Computed values

DFT-PBEsol run on MgY2GeSb (Pmc21) finished: nearest-neighbor distance averaged over Sb atoms = 2.794 Å